Sr<sub>2</sub>Rh<sub>3</sub>AgSb<sub>4</sub> (P-4m2) / r²SCAN / computed band gap with spin-orbit coupling 0.00 eV
YAg<sub>3</sub>Al (P2<sub>1</sub>/m) / r²SCAN / absorption of a small sphere in water (400 to 700 nm) 23 μm²/μm³ / absorption of a small sphere in water (700 to 1350 nm) 4.3 μm²/μm³